[MACE-MPA-0 (machine-learned potential)] MgHf₂N (space group R3̄m, #166), C2/m starting geometry: relative energy E_rel (reference: R3̄m structure) = 0.00 meV/atom
[r2SCAN+D3(BJ)] Hf₃PtS₄Te₄ (space group P2/m, #10): shortest Te–X distance (X in the first shell) = 2.844 Å, first-shell Te bond distance (max.) = 2.945 Å